a free-standing (010) film of 6 cation layers cut from polar orthorhombic (Pca21) ZrO2, polar axis c, with 2 H2O taken up on each face per 27 Å² cell
functional: r2SCAN+rVV10
remark: not checked against measurements
polar displacement at the film centre normalised to bulk, projected on the bulk polarisation direction: 109 %
magnitude of the in-plane cation off-centering relative to the anions at the slab center: 0.316 Å
magnitude of the relative cation–anion displacement along the surface normal in the middle of the slab: 0.000 Å

free-standing (101) slab of polar orthorhombic (Pca21) HfO2 with 12 cation layers, polar axis [001], no adsorbates
functional: r2SCAN+rVV10
remark: not checked against measurements; it may have no barrier to the lower form; only metastable
polar displacement at the film centre normalised to bulk, projected on the bulk polarisation direction: 58 %
magnitude of the in-plane cation off-centering relative to the anions at the slab center: 0.165 Å
out-of-plane cation displacement relative to the anions at the slab centre (towards the positive face): 0.071 Å